Computed values

monoclinic molybdenum(IV) bromide (No. 12) / HSE (remark: doubtful: it includes the strain energy of another functional's geometry) / formation energy -0.61 eV/atom; vs measured: MoBr4 (phase not stated): formation enthalpy -76.8 kcal/mol (298 K)
orthorhombic Ti₂CaN₃ (No. 71), (010) slab, 4.1-Å-thick slab / mBEEF / density of states within about 0.2 eV of the Fermi level 0.493 states/eV per atom
GeSiC (Cm) / r²SCAN / calculated band gap 0.00 eV
rhombohedral Sn₂RbCsO₃ (No. 166), point defect N_O, 1 out of 12 / CAM-B3LYP (remark: doubtful) / calculated widest gap near the Fermi level 3.271 eV
Ca2CdAsSb (Cmc21), Cu substituting for Cd, 1 in 6 / HSE (remark: doubtful) / substitution energy 0.96 eV
orthorhombic GaInAs₂ (No. 25), point defect Al_In (site 1 of 2), 1 out of 6 / evGW0@r²SCAN / calculated widest gap near the Fermi level 0.961 eV / calculated gap between filled and empty levels 0.961 eV; vs measured: Ga0.5In0.5As (alloy, F-43m): band gap 0.72 eV (polycrystal, 300 K, direct, n = 5e16 to 2.5e18 cm-3, photoconductivity)
CoFCl (P21/m), sheet, 1 layer / r²SCAN+rVV10 / mean distance to the nearest neighbour 2.150 Å / height between the outermost atoms 2.890 Å / lattice constant a 3.350 Å / lattice constant b 5.583 Å
WMo2Ge4Si2 (Fmm2) / GGA-PBEsol / formation energy -0.28 eV/atom
orthorhombic Au₂CuPt₂Ba (No. 66) / r²SCAN+SOC / volume 19.8 Å³/atom
tetragonal Al₃Cu₂Pt₃ (No. 99), point defect Co_Cu (next to 8 Al and 4 Pt), 1 out of 8 / GGA-PBEsol (remark: doubtful) / substitution energy -0.54 eV
trigonal CoMgK₂H₆ (No. 147) / LDA / density of states within about 0.4 eV of the Fermi level 0.254 states/eV per atom
tetragonal Ag₂ZrHf (No. 99), (110) slab, 9.7-Å-thick slab / r²SCAN / density of states within about 0.2 eV of the Fermi level 0.657 states/eV per atom
monoclinic La₃NTeSe (No. 11) / PET-OMAD-S (machine-learned potential) / shear modulus (Hill average) 21.87 GPa / Young's modulus (Hill average) 56.64 GPa / Poisson's ratio (Hill average) 0.295 / longitudinal speed of sound in a polycrystal 3.555 km/s / transverse speed of sound in a polycrystal 1.917 km/s / elastic Debye temperature 205.9 K
orthorhombic barium silicide (No. 62), point defect Cl_Si (site 1 of 3), 6.25% Cl doping / r²SCAN / net spin moment of the cell 1 μB / largest spin moment on one atom 0.127 μB
monoclinic SnYF₇ (No. 4), point defect La_Y, 1 out of 4 / GGA-PBEsol / substitution energy 0.15 eV
rhombohedral zinc tin trioxide (No. 160), two-dimensional crystal, 3-layer-thick film / optPBE-vdW / cleavage energy 0.46 J/m2